Computed values

Compound, Space group, System, Method, Remark, Result
CrIr₂Rh(100), I-4m2, 3.8 Å film, DFT-r2SCAN, doubtful, average nearest-neighbor distance ⟨dNN⟩ 2.533 Å; film thickness (nucleus to nucleus) 2.459 Å; shortest interatomic distance 2.466 Å
AgCa₂Ge₃Zn₄, P-4m2, "neutral Ge monovacancy (V_Ge) (5-fold site), 30-atom cell", DFT-r2SCAN, -, mean density of states in a window of roughly ±0.4 eV centred on EF 0.239 states/eV per atom
HgMgSe₃Zn, P3m1, "Tl substitutional on Hg (Tl_Hg), 1 in 4", DFT-r2SCAN, -, unit cell dimension a 4.201 Å; c lattice constant 10.43 Å; ⟨d⟩ from the doped site to its 4 NNs 2.803 Å; ΔV/V (per-atom volumes) 1.762 %
InPt₄(001), Imma, 20.8 Å film, SOGGA, -, E_vac − EF 4.71 eV
GeSeZn, P3m1, -, DFT-PBEsol, -, unit cell dimension a 3.668 Å; c lattice constant 4.888 Å; density 6.326 g/cm^3; average nearest-neighbor distance ⟨dNN⟩ 2.625 Å; average distance from Se to its 6 nearest neighbors 2.678 Å
Be₂CdSe₅Zn₂, R3m, -, DFT-r2SCAN, -, unit cell dimension a 3.915 Å; c lattice constant 48.79 Å
FPtS₄, P-1, "Cl substitutional on F (Cl_F), 1 in 4", rVV10, -, mean dopant–nearest-neighbour distance 2.136 Å; ΔV/V (per-atom volumes) 3.733 %
D1a Ni₄W(101), -, 11.9 Å film, DFT-PBEsol, -, E_vac − EF 4.86 eV
TeV₂, P4/nmm, "Br substitutional on Te (Br_Te), 1 in 8", rVV10, -, mean density of states in a window of roughly ±0.4 eV centred on EF 0.887 states/eV per atom
Au₄Ba₃Mg₄, Immm, "neutral B in an interstitial position (Bᵢ), 33-atom cell", MS1, -, mean density of states in a window of roughly ±0.4 eV centred on EF 0.545 states/eV per atom
Al₂EuGe₂(11-20), P-3m1, 8.4 Å film, HSE12, -, highest spin magnetic moment among all atomic sites 6.967 μ_B
C₄CrMo₄Ta, P2/m, -, MACE-MPA-0 (machine-learned potential), -, formation energy from the elements -0.20 eV per atom
AlB2-type BaGa₂, -, "neutral H in an interstitial position (Hᵢ), 24-atom cell", DFT-r2SCAN, -, mean density of states in a window of roughly ±0.4 eV centred on EF 0.481 states/eV per atom
ZrIrRhIn, I-4m2, -, DFT-r2SCAN, -, unit cell dimension a 4.354 Å; c lattice constant 7.169 Å
Co₂Pd₃, R-3m, -, DFT-r2SCAN, -, mean density of states in a window of roughly ±0.2 eV centred on EF 0.927 states/eV per atom; spin polarisation near the Fermi level -64.60 %; highest spin magnetic moment among all atomic sites 2.120 μ_B
Pt₃Sc₂Zn₃Zr, Amm2, -, DFT-PBEsol, -, average volume per atom 16.9 Å³/atom